Relaxed structures from a DFT study of Co on Si's site at the 90° Shockley partial in Si (Fd-3m)

They can include metastable forms and reference structures, such as a clean host or a free molecule. Learned potentials proposed many of the starting structures, and made any amorphous part.

The defect in the dipole's cell (CoSi575, charge +1), relaxed in r2SCAN:
576
Lattice="18.8602 -18.9094 0.0129 21.0645 18.9094 -0.0214 0 0 15.3992" pbc="T T T"
Si 19.64 -16.149 0.019
Si 21.828 -15.348 0.019
Si 15.073 -12.994 0.015
Si 21.738 -12.991 0.014
Si 17.295 -12.2 0.017
Si 23.922 -12.163 0.011
Si 10.549 -9.865 0.018
Si 17.265 -9.835 0.013
Si 23.898 -9.82 0.008
Si 19.492 -9.05 0.011
Si 19.524 -6.69 0.009
Si 26.125 -6.703 0.002
Si 8.259 -5.884 0.011
Si 15.072 -5.894 0.006
Si 21.756 -5.901 0.007
Si 15.172 -3.528 0.005
Si 3.677 -2.758 0.021
Si 17.448 -2.754 0.004
Si 17.739 -0.405 0.014
Si 1.079 0.396 0.03
Si 19.976 0.4 -0.004
Si 20.259 2.749 0.006
Si 34.017 2.709 0.015
Si 7.338 2.789 0.002
Si 13.743 2.896 0.017
Si 29.334 3.427 0.046
Si 22.509 3.544 0.006
Si 15.953 3.606 0.007
Si 36.227 3.551 0.005
Si 29.362 5.827 0.023
Si 16.015 5.941 0.01
Si 22.617 5.902 0.004
Si 31.61 6.642 0
Si 18.225 6.711 0.003
Si 24.863 6.673 0.007
Si 24.894 9.042 0.004
Si 11.642 9.063 -0.011
Si 18.247 9.057 0.005
Si 13.848 9.822 0.026
Si 20.455 9.849 -0.001
Si 27.128 9.827 0.015
Si 20.42 12.204 -0.004
Si 27.103 12.204 0.002
Si 16.019 12.941 -0.012
Si 22.63 12.993 -0.005
Si 22.533 15.352 -0.007
Si 18.099 16.135 -0.011
Si 3.345 -0.399 0.081
Si 7.628 0.426 0.072
Si 13.827 12.154 0.058
Si 30.599 -2.845 0.151
Si 13.349 0.614 0.263
Si 31.138 -0.606 0.668
Si 11.135 0.616 1.255
Si 33.341 -0.599 1.664
Si 11.721 -3.424 1.806
Si 10.578 2.867 1.76
Si 16.323 -16.145 1.943
Si 18.524 -15.344 1.944
Si 18.423 -12.987 1.939
Si 25.023 -12.96 1.922
Si 13.899 -12.253 1.939
Si 20.63 -12.198 1.937
Si 13.895 -9.86 1.93
Si 20.598 -9.841 1.934
Si 27.185 -9.821 1.906
Si 16.135 -9.06 1.939
Si 29.397 -9.084 1.915
Si 9.432 -9.042 1.944
Si 22.807 -9.043 1.934
Si 29.396 -6.757 1.925
Si 16.17 -6.684 1.94
Si 22.836 -6.692 1.933
Si 9.436 -6.637 1.931
Si 18.42 -5.905 1.936
Si 25.051 -5.909 1.926
Si 11.688 -5.823 1.87
Si 25.147 -3.558 1.927
Si 18.537 -3.543 1.932
Si 33.741 -2.891 1.924
Si 20.797 -2.751 1.918
Si 14.06 -2.699 1.909
Si 21.046 -0.398 1.913
Si 27.613 -0.421 1.885
Si 23.311 0.391 1.869
Si 37.703 0.403 1.913
Si 23.622 2.739 1.917
Si 4.074 2.76 1.934
Si 16.966 2.757 1.937
Si 32.735 3.388 1.932
Si 19.192 3.547 1.934
Si 25.919 3.472 1.909
Si 6.226 3.607 1.905
Si 12.711 3.731 1.922
Si 32.722 5.803 1.922
Si 19.297 5.902 1.93
Si 25.993 5.856 1.916
Si 12.734 6.039 1.93
Si 14.949 6.738 1.935
Si 21.521 6.697 1.928
Si 8.341 6.765 1.861
Si 28.267 9.028 1.938
Si 14.953 9.065 1.946
Si 21.555 9.057 1.927
Si 17.152 9.848 1.929
Si 23.781 9.843 1.926
Si 17.115 12.191 1.927
Si 23.755 12.209 1.924
Si 19.307 12.989 1.922
Si 25.978 13.007 1.927
Si 19.206 15.339 1.915
Si 21.392 16.142 1.916
Si 21.076 18.501 1.925
Si 31.59 -6.006 2.015
Si 4.831 -3.536 1.95
Si 27.356 -2.774 1.951
Si 7.056 -2.707 1.958
Si 14.529 -0.37 2.01
Si 4.477 0.413 2.001
Si 16.747 0.403 1.962
Si 30.387 2.648 2.033
Si 28.252 6.627 1.961
Si 31.566 -3.684 2.101
Si 6.79 -0.34 2.107
Si 29.809 0.342 2.326
Si 11.234 -0.342 3.463
Si 34.249 0.341 3.682
Si 9.467 3.682 3.695
Si 26.087 -9.073 3.838
Si 12.778 -9.03 3.847
Si 26.09 -6.746 3.849
Si 12.795 -6.63 3.825
Si 21.853 -3.551 3.85
Si 24.076 -2.758 3.846
Si 10.661 -2.649 3.755
Si 24.295 -0.405 3.825
Si 36.561 -0.416 3.785
Si 1.098 0.403 3.845
Si 26.511 0.369 3.78
Si 33.986 2.706 3.83
Si 13.684 2.786 3.829
Si 22.524 3.539 3.844
Si 36.21 3.533 3.837
Si 22.629 5.903 3.847
Si 9.448 6.007 3.764
Si 24.878 6.674 3.841
Si 11.638 6.78 3.847
Si 24.912 9.053 3.844
Si 20.41 12.194 3.848
Si 27.146 12.251 3.847
Si 22.619 12.982 3.847
Si 22.513 15.339 3.842
Si 18.099 16.146 3.837
Si 19.645 -16.147 3.869
Si 21.831 -15.344 3.87
Si 15.065 -13.01 3.859
Si 21.733 -12.993 3.862
Si 17.288 -12.213 3.862
Si 23.925 -12.197 3.857
Si 10.549 -9.87 3.864
Si 23.889 -9.854 3.855
Si 17.263 -9.848 3.859
Si 19.488 -9.061 3.858
Si 19.522 -6.701 3.856
Si 28.302 -6.04 3.85
Si 15.058 -5.869 3.863
Si 21.746 -5.906 3.855
Si 8.323 -5.805 3.865
Si 28.335 -3.737 3.865
Si 34.807 -3.612 3.88
Si 15.136 -3.492 3.866
Si 8.311 -3.389 3.855
Si 3.651 -2.768 3.865
Si 17.434 -2.742 3.861
Si 3.331 -0.407 3.87
Si 17.724 -0.392 3.921
Si 13.43 0.428 3.902
Si 19.994 0.396 3.872
Si 20.273 2.748 3.854
Si 26.988 2.696 3.877
Si 7.294 2.892 3.856
Si 15.901 3.554 3.858
Si 29.358 5.821 3.917
Si 15.992 5.906 3.86
Si 31.609 6.635 3.856
Si 18.207 6.689 3.853
Si 18.236 9.039 3.851
Si 11.633 9.103 3.853
Si 13.853 9.819 3.875
Si 20.444 9.838 3.852
Si 27.151 9.857 3.856
Si 13.837 12.141 3.908
Si 16.016 12.957 3.86
Si 30.461 -2.864 4.031
Si 29.325 3.422 3.981
Si 7.702 0.602 4.123
Si 29.905 -0.614 4.535
Si 9.906 0.607 5.124
Si 27.693 -0.616 5.526
Si 10.444 2.851 5.627
Si 11.715 -3.434 5.739
Si 33.409 -0.429 5.717
Si 37.693 0.395 5.705
Si 8.355 6.745 5.714
Si 21.099 18.509 5.743
Si 16.298 -16.155 5.787
Si 18.506 -15.357 5.792
Si 18.412 -12.998 5.79
Si 25.021 -12.947 5.796
Si 13.941 -12.206 5.784
Si 20.621 -12.209 5.788
Si 20.586 -9.853 5.786
Si 13.916 -9.83 5.771
Si 27.192 -9.831 5.758
Si 22.794 -9.062 5.779
Si 29.395 -9.064 5.793
Si 9.431 -9.047 5.79
Si 16.151 -9.047 5.782
Si 16.182 -6.68 5.778
Si 22.815 -6.716 5.78
Si 29.396 -6.743 5.801
Si 9.435 -6.646 5.786
Si 31.598 -6.001 5.842
Si 18.426 -5.905 5.78
Si 25.025 -5.946 5.774
Si 11.684 -5.831 5.764
Si 4.816 -3.553 5.78
Si 25.09 -3.612 5.774
Si 18.536 -3.547 5.778
Si 27.293 -2.894 5.77
Si 33.698 -2.792 5.786
Si 7.026 -2.71 5.771
Si 14.027 -2.695 5.818
Si 20.784 -2.749 5.776
Si 21.064 -0.401 5.79
Si 4.315 0.406 5.822
Si 16.59 0.407 5.845
Si 23.301 0.404 5.772
Si 16.955 2.749 5.784
Si 4.077 2.771 5.783
Si 23.601 2.753 5.78
Si 19.19 3.538 5.776
Si 25.874 3.525 5.78
Si 32.859 3.509 5.788
Si 6.234 3.628 5.8
Si 12.655 3.591 5.754
Si 12.698 5.94 5.762
Si 19.296 5.898 5.776
Si 25.975 5.891 5.78
Si 32.785 5.882 5.776
Si 14.913 6.697 5.783
Si 21.524 6.687 5.773
Si 28.23 6.663 5.811
Si 14.933 9.037 5.798
Si 21.555 9.047 5.773
Si 28.26 9.049 5.788
Si 17.141 9.818 5.776
Si 23.783 9.826 5.772
Si 17.115 12.159 5.773
Si 23.751 12.194 5.768
Si 19.301 12.987 5.771
Si 25.971 12.992 5.771
Si 19.203 15.344 5.768
Si 21.394 16.145 5.768
Si 31.575 -3.68 5.904
Si 6.524 -0.375 5.883
Si 14.267 -0.333 5.947
Si 30.636 2.68 5.891
Si 31.226 0.373 6.181
Si 9.813 -0.374 7.309
Si 26.77 0.332 7.537
Si 10.411 -2.682 7.596
Si 24.451 -0.41 7.641
Si 34.515 0.372 7.604
Si 9.464 3.673 7.587
Si 9.44 5.996 7.64
Si 19.639 -16.15 7.718
Si 21.827 -15.349 7.719
Si 15.071 -12.995 7.715
Si 21.737 -12.992 7.713
Si 17.293 -12.202 7.717
Si 23.921 -12.164 7.711
Si 10.551 -9.864 7.718
Si 17.262 -9.836 7.712
Si 23.897 -9.823 7.707
Si 12.787 -9.051 7.698
Si 19.487 -9.053 7.711
Si 26.104 -9.042 7.683
Si 12.817 -6.666 7.676
Si 19.519 -6.692 7.71
Si 26.124 -6.703 7.697
Si 8.26 -5.884 7.71
Si 15.074 -5.895 7.706
Si 21.746 -5.903 7.705
Si 28.334 -5.931 7.721
Si 28.388 -3.591 7.735
Si 34.791 -3.632 7.693
Si 8.186 -3.51 7.698
Si 15.176 -3.529 7.707
Si 21.854 -3.544 7.706
Si 3.676 -2.759 7.719
Si 17.453 -2.754 7.708
Si 24.085 -2.751 7.691
Si 17.74 -0.405 7.714
Si 36.723 -0.41 7.664
Si 1.079 0.396 7.73
Si 19.978 0.399 7.694
Si 20.26 2.748 7.706
Si 27.028 2.691 7.667
Si 34.016 2.707 7.716
Si 7.339 2.789 7.701
Si 13.743 2.897 7.714
Si 29.335 3.43 7.749
Si 22.51 3.543 7.705
Si 36.225 3.55 7.705
Si 15.953 3.606 7.705
Si 29.364 5.828 7.724
Si 16.015 5.941 7.708
Si 22.618 5.902 7.704
Si 31.611 6.644 7.7
Si 11.641 6.748 7.686
Si 18.225 6.711 7.702
Si 24.865 6.669 7.71
Si 24.895 9.039 7.706
Si 11.637 9.073 7.695
Si 18.247 9.057 7.703
Si 13.845 9.825 7.725
Si 20.455 9.849 7.698
Si 27.129 9.827 7.715
Si 20.419 12.204 7.695
Si 27.103 12.203 7.702
Si 16.015 12.943 7.69
Si 22.63 12.992 7.694
Si 22.532 15.351 7.692
Si 18.092 16.134 7.694
Si 3.345 -0.399 7.781
Si 7.628 0.426 7.771
Si 13.823 12.156 7.757
Si 30.595 -2.854 7.866
Si 13.348 0.614 7.961
Si 31.133 -0.61 8.369
Si 11.134 0.616 8.954
Si 33.336 -0.602 9.365
Si 11.722 -3.424 9.506
Si 10.578 2.867 9.459
Si 16.324 -16.145 9.642
Si 18.525 -15.344 9.644
Si 18.423 -12.988 9.638
Si 25.023 -12.961 9.622
Si 13.899 -12.254 9.639
Si 20.63 -12.198 9.636
Si 13.895 -9.861 9.631
Si 20.597 -9.842 9.632
Si 27.185 -9.825 9.603
Si 16.135 -9.061 9.64
Si 29.394 -9.083 9.635
Si 9.432 -9.041 9.644
Si 22.805 -9.045 9.632
Si 29.391 -6.756 9.64
Si 16.17 -6.684 9.642
Si 22.833 -6.694 9.628
Si 9.436 -6.636 9.631
Si 18.419 -5.905 9.638
Si 25.047 -5.913 9.621
Si 11.688 -5.823 9.569
Si 25.139 -3.561 9.617
Si 4.831 -3.536 9.648
Si 18.533 -3.543 9.646
Si 33.728 -2.893 9.642
Si 14.06 -2.699 9.608
Si 20.791 -2.748 9.635
Si 21.047 -0.397 9.615
Si 27.61 -0.425 9.585
Si 23.315 0.394 9.561
Si 37.706 0.403 9.615
Si 23.621 2.741 9.62
Si 4.074 2.759 9.633
Si 16.966 2.757 9.636
Si 32.735 3.386 9.633
Si 19.192 3.548 9.632
Si 25.918 3.473 9.619
Si 6.225 3.606 9.604
Si 12.711 3.73 9.62
Si 32.722 5.802 9.622
Si 19.297 5.902 9.628
Si 25.993 5.857 9.627
Si 12.734 6.038 9.629
Si 14.949 6.738 9.633
Si 21.521 6.697 9.628
Si 8.341 6.762 9.56
Si 28.267 9.028 9.639
Si 14.953 9.065 9.644
Si 21.555 9.057 9.626
Si 17.152 9.848 9.628
Si 23.781 9.843 9.626
Si 17.115 12.19 9.626
Si 23.755 12.209 9.623
Si 19.307 12.989 9.622
Si 25.978 13.007 9.626
Si 19.206 15.339 9.615
Si 21.393 16.142 9.615
Si 21.078 18.501 9.626
Si 31.59 -6.016 9.723
Si 27.344 -2.775 9.661
Si 7.056 -2.707 9.656
Si 14.529 -0.37 9.709
Si 4.477 0.412 9.7
Si 16.747 0.403 9.661
Si 30.386 2.642 9.736
Si 28.252 6.628 9.661
Si 31.549 -3.698 9.805
Si 6.79 -0.341 9.807
Si 29.804 0.335 10.034
Si 11.234 -0.342 11.162
Si 34.248 0.339 11.381
Si 9.467 3.681 11.395
Si 26.086 -9.085 11.535
Si 12.778 -9.03 11.547
Si 26.084 -6.759 11.542
Si 12.794 -6.63 11.525
Si 24.113 -2.748 11.545
Si 10.66 -2.649 11.454
Si 24.288 -0.399 11.527
Si 36.562 -0.415 11.486
Si 1.1 0.404 11.546
Si 26.506 0.35 11.481
Si 33.988 2.705 11.53
Si 13.684 2.784 11.527
Si 22.522 3.541 11.544
Si 36.212 3.534 11.537
Si 22.628 5.905 11.547
Si 9.449 6.005 11.463
Si 24.877 6.678 11.545
Si 11.641 6.771 11.55
Si 18.236 9.039 11.55
Si 24.911 9.056 11.546
Si 20.412 12.194 11.547
Si 27.146 12.251 11.547
Si 22.619 12.983 11.546
Si 22.516 15.34 11.541
Si 18.104 16.147 11.538
Si 19.646 -16.147 11.569
Si 21.832 -15.344 11.57
Si 15.066 -13.009 11.559
Si 21.732 -12.993 11.562
Si 17.29 -12.212 11.561
Si 23.924 -12.199 11.557
Si 10.549 -9.869 11.564
Si 23.886 -9.856 11.553
Si 17.265 -9.847 11.56
Si 19.491 -9.059 11.558
Si 19.524 -6.7 11.558
Si 28.281 -6.027 11.573
Si 15.057 -5.868 11.564
Si 21.752 -5.904 11.553
Si 8.322 -5.804 11.564
Si 28.249 -3.704 11.626
Si 21.872 -3.553 11.565
Si 34.813 -3.612 11.581
Si 15.132 -3.491 11.57
Si 8.31 -3.389 11.554
Si 3.653 -2.768 11.564
Si 17.428 -2.741 11.567
Si 3.332 -0.407 11.57
Si 17.723 -0.391 11.621
Si 13.43 0.427 11.601
Si 19.993 0.399 11.571
Si 20.271 2.75 11.554
Si 26.999 2.689 11.59
Si 7.294 2.891 11.556
Si 15.901 3.555 11.556
Si 29.358 5.824 11.617
Si 15.992 5.906 11.558
Si 31.61 6.635 11.555
Si 18.207 6.689 11.552
Si 11.638 9.092 11.556
Si 13.856 9.813 11.577
Si 20.444 9.838 11.551
Si 27.15 9.858 11.555
Si 13.842 12.134 11.609
Si 16.019 12.955 11.561
Si 29.329 3.424 11.683
Si 30.422 -2.898 11.758
Si 7.702 0.601 11.823
Si 29.892 -0.643 12.243
Si 9.906 0.606 12.824
Si 27.655 -0.733 13.216
Si 10.445 2.85 13.328
Si 11.711 -3.434 13.439
Si 33.398 -0.432 13.41
Si 37.695 0.397 13.404
Si 8.355 6.744 13.413
Si 21.1 18.509 13.443
Si 16.301 -16.152 13.487
Si 18.51 -15.353 13.492
Si 18.416 -12.993 13.49
Si 25.021 -12.946 13.495
Si 13.942 -12.205 13.484
Si 20.627 -12.202 13.488
Si 13.916 -9.829 13.471
Si 20.595 -9.843 13.485
Si 27.192 -9.832 13.458
Si 29.397 -9.071 13.49
Si 9.43 -9.047 13.49
Si 16.152 -9.046 13.482
Si 22.808 -9.05 13.478
Si 16.183 -6.679 13.478
Si 22.83 -6.695 13.479
Si 29.398 -6.748 13.495
Si 9.434 -6.646 13.486
Si 31.603 -6.011 13.543
Si 18.429 -5.904 13.48
Si 25.06 -5.928 13.469
Si 11.682 -5.831 13.464
Si 4.816 -3.552 13.48
Si 25.235 -3.574 13.454
Si 18.539 -3.546 13.479
Co 27.353 -2.915 13.496
Si 33.698 -2.794 13.482
Si 7.026 -2.71 13.471
Si 14.021 -2.694 13.518
Si 20.793 -2.748 13.478
Si 21.061 -0.398 13.49
Si 4.316 0.406 13.522
Si 16.589 0.409 13.545
Si 23.296 0.407 13.474
Si 4.078 2.771 13.483
Si 16.954 2.751 13.484
Si 23.598 2.754 13.479
Si 19.188 3.541 13.476
Si 25.873 3.52 13.481
Si 32.861 3.509 13.487
Si 6.235 3.628 13.5
Si 12.657 3.585 13.454
Si 12.702 5.93 13.461
Si 19.295 5.899 13.476
Si 25.976 5.89 13.48
Si 32.785 5.882 13.476
Si 14.915 6.695 13.484
Si 21.523 6.688 13.473
Si 28.23 6.663 13.511
Si 14.937 9.034 13.499
Si 21.555 9.049 13.473
Si 28.259 9.05 13.488
Si 17.143 9.816 13.476
Si 23.781 9.831 13.472
Si 17.12 12.158 13.472
Si 23.75 12.197 13.468
Si 19.304 12.987 13.47
Si 25.971 12.992 13.47
Si 19.211 15.344 13.465
Si 21.4 16.146 13.467
Si 31.579 -3.692 13.603
Si 6.525 -0.375 13.583
Si 14.266 -0.332 13.646
Si 30.637 2.682 13.59
Si 31.21 0.37 13.88
Si 9.813 -0.374 15.009
Si 26.752 0.288 15.233
Si 10.409 -2.682 15.297
Si 24.439 -0.407 15.344
Si 34.508 0.374 15.296
Si 9.463 3.674 15.287
Si 9.441 5.997 15.34
Si 12.786 -9.052 15.398
Si 26.106 -9.044 15.383
Si 12.816 -6.666 15.375
Si 28.325 -5.92 15.39
Si 28.372 -3.556 15.395
Si 34.803 -3.633 15.383
Si 8.184 -3.51 15.399
Si 21.888 -3.547 15.388
Si 24.144 -2.748 15.378
Si 36.718 -0.41 15.359
Si 27.031 2.67 15.352
Si 11.644 6.74 15.382
